Relaxed structures from a DFT study of Ar on W's site at the 1/2⟨111⟩ edge dislocation in W (Im-3m)

They can include metastable forms and reference structures, such as a clean host or a free molecule. Learned potentials proposed many of the starting structures, and made any amorphous part.

The defect in the dipole's cell (ArW608), relaxed in PBEsol with the first 431 atoms held:
609
Lattice="39.8148 0 0 0.4843 31.2347 -2.5757 0 0 7.7272" pbc="T T T"
W 19.298 15.622 -1.289
W 0.711 15.689 -1.291
W 3.355 15.82 -1.294
W 16.659 15.759 -1.286
W 6.01 15.929 -1.294
W 14.012 15.882 -1.284
W 8.679 15.984 -1.291
W 11.351 15.967 -1.287
W 0.592 20.234 -1.29
W 3.272 20.339 -1.292
W 16.762 20.297 -1.286
W 5.967 20.417 -1.292
W 11.377 20.444 -1.288
W 14.076 20.389 -1.286
W 8.672 20.455 -1.29
W 3.152 24.807 -1.289
W 16.925 24.777 -1.291
W 5.909 24.88 -1.291
W 8.663 24.918 -1.29
W 11.415 24.911 -1.289
W 14.168 24.861 -1.289
W 40.011 29.091 -1.287
W 3.028 29.21 -1.289
W 17.08 29.177 -1.29
W 5.849 29.31 -1.29
W 14.257 29.289 -1.29
W 8.653 29.368 -1.291
W 11.45 29.361 -1.29
W 5.374 9.097 -0.057
W 7.901 9.272 -0.063
W 0.574 0.068 -0.001
W 17.627 0.074 -0.002
W 3.426 0.197 -0.001
W 14.772 0.211 -0.003
W 6.273 0.311 -0.003
W 11.928 0.324 0
W 9.102 0.365 -0.002
W 26.237 4.12 -0.001
W 29.012 4.095 0
W 31.789 4.123 0.001
W 23.455 4.192 0
W 34.573 4.195 0
W 20.657 4.295 0.002
W 37.372 4.295 -0.003
W 0.37 4.408 -0.006
W 17.84 4.415 0.005
W 3.21 4.536 -0.01
W 14.991 4.553 0.006
W 6.105 4.687 -0.01
W 12.079 4.715 -0.001
W 9.093 4.819 0
W 23.569 8.638 -0.002
W 26.292 8.576 -0.002
W 29.019 8.553 -0.001
W 31.748 8.574 0.001
W 34.474 8.634 0.002
W 20.855 8.729 0.001
W 37.193 8.722 -0.002
W 18.154 8.838 0.008
W 39.901 8.827 -0.008
W 2.76 8.949 -0.023
W 15.489 8.968 0.026
W 10.375 9.293 0.041
W 29.024 13.022 -0.001
W 31.713 13.048 0.002
W 23.664 13.137 -0.005
W 26.338 13.055 -0.004
W 34.39 13.124 0.003
W 37.052 13.234 0.002
W 21.007 13.252 -0.003
W 18.364 13.384 -0.001
W 39.701 13.363 0
W 2.523 13.502 -0.004
W 15.731 13.528 0.002
W 5.157 13.643 -0.005
W 7.801 13.742 -0.004
W 13.098 13.666 0.002
W 10.452 13.753 0
W 18.472 17.949 0.001
W 39.592 17.923 -0.003
W 2.43 18.047 -0.005
W 5.097 18.148 -0.005
W 15.82 18.071 0.002
W 7.779 18.21 -0.003
W 10.468 18.217 0
W 13.151 18.166 0.002
W 18.644 22.481 -0.005
W 2.308 22.552 -0.002
W 5.031 22.632 -0.004
W 15.933 22.578 -0.001
W 7.758 22.681 -0.003
W 10.486 22.687 -0.001
W 13.212 22.651 0
W 18.875 26.91 -0.005
W 2.158 26.983 0
W 16.072 27.02 -0.002
W 4.952 27.076 -0.002
W 7.733 27.134 -0.003
W 10.508 27.145 -0.002
W 13.285 27.104 -0.001
W 38.972 31.217 -0.001
W 12.895 9.13 0.063
W 7.845 6.914 1.249
W 22.458 2.027 1.288
W 36.509 2.071 1.286
W 19.623 2.152 1.289
W 39.346 2.193 1.285
W 2.385 2.325 1.284
W 16.77 2.29 1.288
W 13.895 2.44 1.286
W 5.261 2.468 1.286
W 8.141 2.579 1.282
W 11.014 2.568 1.288
W 28.098 6.325 1.287
W 30.85 6.332 1.288
W 22.591 6.436 1.289
W 25.346 6.362 1.287
W 33.605 6.383 1.288
W 19.829 6.534 1.292
W 36.365 6.465 1.286
W 17.058 6.646 1.3
W 39.13 6.564 1.281
W 2.091 6.674 1.271
W 4.908 6.789 1.259
W 14.248 6.765 1.31
W 11.331 6.902 1.325
W 25.418 10.831 1.284
W 28.12 10.79 1.286
W 30.826 10.796 1.288
W 33.528 10.847 1.29
W 22.728 10.913 1.284
W 36.219 10.936 1.29
W 20.054 11.022 1.287
W 38.894 11.047 1.287
W 17.401 11.149 1.293
W 1.731 11.175 1.279
W 4.355 11.326 1.27
W 14.775 11.3 1.302
W 6.958 11.479 1.267
W 9.565 11.543 1.288
W 12.173 11.461 1.306
W 22.818 15.442 1.283
W 20.178 15.576 1.285
W 38.766 15.598 1.287
W 1.592 15.734 1.284
W 17.539 15.714 1.289
W 14.896 15.844 1.292
W 4.239 15.86 1.281
W 12.24 15.945 1.29
W 6.899 15.955 1.283
W 9.57 15.986 1.287
W 1.483 20.271 1.284
W 17.653 20.261 1.288
W 4.169 20.369 1.283
W 6.868 20.435 1.285
W 12.278 20.431 1.289
W 14.973 20.361 1.29
W 9.574 20.457 1.287
W 1.309 24.746 1.289
W 17.845 24.745 1.283
W 4.072 24.835 1.286
W 15.086 24.836 1.286
W 6.828 24.898 1.285
W 9.58 24.921 1.286
W 12.332 24.899 1.287
W 1.141 29.131 1.288
W 18.025 29.135 1.285
W 3.97 29.246 1.286
W 6.786 29.336 1.285
W 12.383 29.343 1.285
W 15.196 29.255 1.286
W 9.586 29.374 1.285
W 3.644 8.994 2.544
W 6.228 9.16 2.504
W 8.746 9.3 2.54
W 18.579 0.028 2.575
W 1.525 0.112 2.575
W 4.377 0.238 2.574
W 15.724 0.166 2.573
W 7.218 0.338 2.571
W 12.874 0.291 2.574
W 10.042 0.362 2.574
W 27.163 4.106 2.575
W 29.937 4.099 2.576
W 32.716 4.143 2.576
W 24.384 4.164 2.575
W 35.505 4.226 2.575
W 21.591 4.258 2.577
W 38.308 4.331 2.572
W 1.313 4.449 2.568
W 18.781 4.373 2.579
W 15.946 4.505 2.583
W 4.167 4.583 2.566
W 7.089 4.737 2.574
W 13.058 4.661 2.581
W 10.076 4.81 2.566
W 24.476 8.614 2.573
W 27.2 8.563 2.574
W 29.928 8.555 2.576
W 32.656 8.59 2.577
W 21.758 8.696 2.575
W 35.381 8.661 2.577
W 19.052 8.8 2.581
W 38.098 8.755 2.572
W 0.982 8.865 2.564
W 16.375 8.921 2.593
W 13.754 9.07 2.625
W 11.222 9.255 2.642
W 27.232 13.038 2.573
W 29.921 13.024 2.576
W 24.554 13.105 2.571
W 32.607 13.068 2.578
W 21.891 13.211 2.572
W 35.28 13.158 2.579
W 19.244 13.339 2.574
W 37.936 13.276 2.577
W 0.766 13.408 2.574
W 16.608 13.479 2.577
W 3.401 13.55 2.571
W 13.976 13.623 2.578
W 6.037 13.683 2.571
W 11.336 13.732 2.577
W 8.685 13.758 2.573
W 19.353 17.905 2.576
W 0.66 17.966 2.572
W 16.705 18.033 2.577
W 3.317 18.084 2.57
W 14.043 18.138 2.578
W 5.99 18.174 2.571
W 8.675 18.219 2.573
W 11.364 18.205 2.576
W 0.498 22.487 2.577
W 16.838 22.548 2.574
W 3.215 22.581 2.572
W 14.12 22.63 2.576
W 5.939 22.653 2.572
W 8.667 22.688 2.573
W 11.395 22.68 2.575
W 40.102 26.911 2.577
W 3.09 27.016 2.574
W 17.005 26.986 2.572
W 5.88 27.1 2.573
W 8.658 27.144 2.573
W 11.433 27.137 2.574
W 14.212 27.08 2.574
W 20.015 31.216 2.575
W 3.022 6.712 3.841
W 5.87 6.835 3.829
W 5.223 11.382 3.842
W 7.826 11.514 3.846
W 20.57 2.109 3.864
W 37.454 2.111 3.861
W 0.48 2.236 3.86
W 17.724 2.243 3.864
W 3.342 2.372 3.86
W 14.856 2.39 3.862
W 6.223 2.512 3.862
W 11.973 2.532 3.86
W 9.099 2.584 3.859
W 26.263 6.345 3.862
W 29.015 6.322 3.863
W 31.768 6.345 3.864
W 23.51 6.408 3.863
W 34.524 6.407 3.863
W 20.75 6.499 3.866
W 37.286 6.497 3.86
W 0.238 6.599 3.854
W 17.984 6.607 3.872
W 15.193 6.724 3.884
W 8.96 6.919 3.85
W 12.319 6.864 3.899
W 26.318 10.813 3.861
W 29.022 10.786 3.862
W 31.728 10.808 3.864
W 23.624 10.882 3.859
W 34.427 10.874 3.866
W 20.943 10.983 3.861
W 37.113 10.971 3.865
W 18.283 11.105 3.866
W 39.78 11.088 3.86
W 2.609 11.222 3.852
W 15.648 11.246 3.874
W 13.041 11.413 3.883
W 10.437 11.53 3.874
W 21.058 15.53 3.86
W 37.005 15.508 3.865
W 39.646 15.643 3.862
W 18.419 15.668 3.863
W 2.473 15.778 3.858
W 15.778 15.802 3.867
W 5.124 15.897 3.857
W 13.127 15.916 3.867
W 7.788 15.974 3.86
W 10.46 15.981 3.864
W 18.542 20.222 3.863
W 2.377 20.306 3.859
W 15.868 20.331 3.865
W 5.068 20.395 3.859
W 7.77 20.447 3.861
W 13.178 20.412 3.865
W 10.476 20.453 3.863
W 2.231 24.778 3.863
W 16.005 24.808 3.861
W 4.99 24.859 3.861
W 7.746 24.911 3.861
W 10.498 24.919 3.862
W 13.25 24.882 3.862
W 18.971 29.092 3.86
W 2.086 29.171 3.863
W 16.137 29.217 3.861
W 4.91 29.28 3.861
W 13.319 29.319 3.861
W 7.72 29.356 3.861
W 10.518 29.371 3.861
W 16.676 0.12 5.149
W 5.325 0.277 5.149
W 13.822 0.253 5.149
W 8.161 0.356 5.148
W 36.438 4.259 5.149
W 39.246 4.369 5.146
W 2.259 4.491 5.142
W 5.133 4.634 5.141
W 11.078 4.768 5.137
W 25.384 8.593 5.149
W 39.001 8.79 5.146
W 1.873 8.905 5.135
W 4.513 9.043 5.108
W 7.064 9.223 5.073
W 28.128 13.027 5.149
W 25.445 13.078 5.147
W 22.777 13.173 5.147
W 20.125 13.295 5.148
W 1.645 13.455 5.149
W 4.278 13.598 5.146
W 6.918 13.717 5.147
W 38.711 17.879 5.149
W 1.544 18.008 5.147
W 4.206 18.118 5.146
W 6.884 18.195 5.147
W 17.742 22.515 5.148
W 4.122 22.608 5.147
W 6.848 22.669 5.148
W 17.939 26.949 5.147
W 6.806 27.119 5.148
W 9.583 27.148 5.149
W 15.141 27.052 5.149
W 39.438 0.025 5.15
W 2.475 0.155 5.151
W 10.984 0.347 5.151
W 25.311 4.14 5.151
W 28.088 4.098 5.151
W 30.863 4.108 5.152
W 22.524 4.224 5.152
W 33.644 4.167 5.151
W 19.72 4.334 5.154
W 16.896 4.459 5.158
W 14.028 4.606 5.156
W 8.095 4.783 5.159
W 28.11 8.556 5.15
W 30.838 8.562 5.152
W 33.565 8.611 5.153
W 22.663 8.666 5.15
W 36.287 8.69 5.151
W 19.952 8.763 5.154
W 17.263 8.878 5.163
W 14.616 9.017 5.187
W 12.057 9.2 5.225
W 9.556 9.3 5.156
W 30.817 13.033 5.152
W 33.499 13.094 5.154
W 36.167 13.195 5.154
W 38.819 13.319 5.152
W 17.486 13.431 5.151
W 14.854 13.577 5.154
W 12.218 13.703 5.154
W 9.568 13.762 5.15
W 20.233 17.86 5.15
W 17.589 17.992 5.153
W 14.932 18.106 5.154
W 9.572 18.221 5.15
W 12.259 18.189 5.153
W 1.403 22.52 5.151
W 15.027 22.606 5.151
W 9.577 22.69 5.15
W 12.304 22.668 5.151
W 1.223 26.947 5.152
W 4.022 27.047 5.15
W 12.358 27.123 5.15
W 20.968 31.17 5.151
W 38.021 31.173 5.15
W 35.567 2.032 6.438
W 21.515 2.067 6.44
W 18.675 2.197 6.44
W 38.399 2.151 6.436
W 1.431 2.28 6.436
W 15.814 2.339 6.439
W 4.301 2.42 6.437
W 12.933 2.49 6.436
W 7.182 2.55 6.436
W 10.057 2.582 6.439
W 27.181 6.332 6.438
W 29.933 6.325 6.439
W 24.428 6.383 6.439
W 32.686 6.362 6.44
W 35.444 6.435 6.438
W 21.671 6.467 6.441
W 38.208 6.53 6.435
W 1.163 6.636 6.426
W 18.907 6.569 6.446
W 3.961 6.749 6.413
W 6.849 6.882 6.393
W 27.219 10.799 6.437
W 29.924 10.788 6.439
W 32.629 10.825 6.441
W 21.835 10.947 6.436
W 24.52 10.855 6.435
W 35.324 10.903 6.442
W 38.005 11.008 6.439
W 0.849 11.131 6.433
W 19.167 11.063 6.44
W 16.523 11.196 6.447
W 3.483 11.273 6.424
W 6.089 11.435 6.417
W 8.694 11.537 6.429
W 21.938 15.485 6.435
W 37.886 15.553 6.44
W 16.128 6.685 6.456
W 13.293 6.811 6.466
W 10.273 6.922 6.451
W 13.906 11.357 6.457
W 11.304 11.501 6.455
W 28.055 24.28 -1.398
W 29.908 19.71 -1.281
W 27.298 19.755 -1.301
W 32.52 19.8 -1.271
W 24.691 19.893 -1.303
W 22.07 20.045 -1.295
W 35.127 19.962 -1.278
W 37.756 20.107 -1.286
W 19.428 20.179 -1.289
W 31.882 24.345 -1.277
W 25.22 24.441 -1.311
W 34.677 24.488 -1.274
W 22.435 24.558 -1.303
W 37.453 24.605 -1.276
W 0.393 24.713 -1.285
W 19.679 24.673 -1.297
W 28.519 28.64 -1.3
W 31.405 28.651 -1.271
W 25.636 28.773 -1.296
W 34.308 28.825 -1.278
W 22.76 28.919 -1.294
W 37.17 28.967 -1.284
W 19.913 29.051 -1.292
W 26.381 17.544 -0.004
W 29.031 17.487 -0.001
W 31.682 17.522 0
W 34.322 17.638 0.001
W 23.742 17.667 -0.004
W 21.111 17.811 -0.001
W 36.955 17.782 0
W 29.045 21.938 -0.012
W 31.581 21.977 0.032
W 26.539 22.067 -0.043
W 23.967 22.221 -0.026
W 34.118 22.187 0.028
W 36.743 22.332 0.011
W 21.324 22.363 -0.01
W 39.419 22.449 0.003
W 27.417 26.494 -0.023
W 30.564 26.474 -0.023
W 33.498 26.61 0.022
W 24.511 26.664 -0.017
W 21.677 26.791 -0.009
W 36.353 26.754 0.01
W 39.171 26.875 0.003
W 27.611 30.888 -0.003
W 30.43 30.867 0.007
W 24.766 30.999 -0.001
W 33.264 30.959 -0.002
W 21.914 31.131 0
W 36.121 31.091 -0.001
W 26.149 24.378 1.25
W 25.279 1.924 1.286
W 28.081 1.866 1.288
W 30.871 1.882 1.289
W 33.682 1.961 1.29
W 25.47 15.329 1.282
W 28.136 15.264 1.284
W 30.807 15.27 1.29
W 33.473 15.343 1.292
W 36.124 15.462 1.291
W 28.164 19.725 1.268
W 30.783 19.73 1.308
W 25.555 19.832 1.269
W 33.392 19.844 1.306
W 22.946 19.996 1.279
W 36.002 20.01 1.294
W 20.312 20.136 1.285
W 38.638 20.15 1.288
Ar 29.48 24.15 1.286
W 32.815 24.385 1.325
W 23.37 24.52 1.267
W 35.595 24.528 1.306
W 20.596 24.636 1.279
W 38.37 24.643 1.294
W 29.489 28.616 1.289
W 26.592 28.724 1.275
W 32.387 28.729 1.302
W 23.715 28.872 1.281
W 35.264 28.877 1.294
W 20.86 29.007 1.283
W 38.12 29.01 1.29
W 27.368 21.969 2.545
W 24.833 22.175 2.545
W 27.263 17.514 2.575
W 29.913 17.489 2.575
W 24.622 17.623 2.572
W 32.563 17.555 2.578
W 35.202 17.684 2.577
W 21.989 17.764 2.574
W 37.834 17.829 2.575
W 29.902 21.941 2.593
W 32.409 22.076 2.617
W 34.984 22.233 2.599
W 22.211 22.32 2.563
W 19.538 22.44 2.57
W 37.631 22.374 2.583
W 28.412 26.471 2.602
W 31.555 26.499 2.599
W 25.476 26.604 2.553
W 22.62 26.748 2.563
W 34.462 26.67 2.591
W 37.296 26.796 2.582
W 19.804 26.873 2.57
W 28.554 30.865 2.569
W 31.373 30.891 2.58
W 25.72 30.955 2.578
W 34.219 31.004 2.576
W 22.865 31.087 2.575
W 37.072 31.133 2.575
W 26.426 19.789 3.846
W 24.288 24.48 3.848
W 21.513 24.598 3.849
W 27.573 28.647 3.848
W 26.215 1.899 3.862
W 29.01 1.863 3.864
W 31.806 1.902 3.865
W 23.401 1.993 3.863
W 34.621 1.995 3.864
W 26.358 15.302 3.858
W 29.026 15.258 3.863
W 31.697 15.288 3.866
W 23.702 15.401 3.858
W 34.358 15.38 3.868
W 29.039 19.708 3.856
W 31.648 19.763 3.877
W 23.82 19.948 3.852
W 34.256 19.907 3.877
W 21.193 20.092 3.859
W 36.878 20.059 3.868
W 39.522 20.192 3.862
W 27.084 24.339 3.852
W 33.745 24.448 3.884
W 36.53 24.566 3.877
W 18.76 24.709 3.858
W 39.289 24.678 3.87
W 30.459 28.642 3.878
W 24.671 28.82 3.853
W 33.342 28.778 3.872
W 36.22 28.924 3.869
W 21.81 28.963 3.858
W 39.067 29.051 3.865
W 30.915 24.283 3.972
W 28.145 17.496 5.15
W 25.5 17.583 5.149
W 22.867 17.717 5.148
W 28.226 21.95 5.104
W 25.695 22.118 5.118
W 23.094 22.275 5.134
W 20.434 22.402 5.143
W 26.429 26.558 5.137
W 23.562 26.707 5.138
W 20.739 26.833 5.143
W 26.663 30.924 5.149
W 30.799 17.501 5.153
W 33.444 17.597 5.152
W 36.077 17.734 5.153
W 30.72 21.959 5.202
W 33.253 22.129 5.183
W 35.859 22.287 5.166
W 38.522 22.412 5.157
W 29.487 26.355 5.153
W 32.543 26.563 5.166
W 35.411 26.713 5.163
W 38.235 26.836 5.157
W 29.491 30.857 5.152
W 32.321 30.927 5.154
W 23.816 31.041 5.15
W 35.17 31.046 5.152
W 27.149 1.879 6.439
W 29.939 1.867 6.441
W 32.742 1.927 6.442
W 24.339 1.958 6.437
W 27.246 15.279 6.436
W 29.918 15.26 6.439
W 32.585 15.313 6.444
W 24.585 15.364 6.433
W 35.241 15.419 6.443
